DFT results

* CoCuRbF₇ (space group P-1): r2SCAN+U ρ 4.18 g/cm^3, decomposition energy (negative if stable) 7 meV/atom
* Fe₂Ca₃O₅Br₂ (space group I4/mmm): r2SCAN+rVV10 heat of formation -2.42 eV atom⁻¹
* AlBeLi₂NaS₄ (space group P2₁): r2SCANh magnetic moment per atom 0.00 μ_B/atom
* WOCl₃ (space group P-42₁m): an optimally tuned hybrid (PBE-based, with a spin-orbit correction) min. direct gap minus Eg (optimally tuned hybrid DFT) 0.00 eV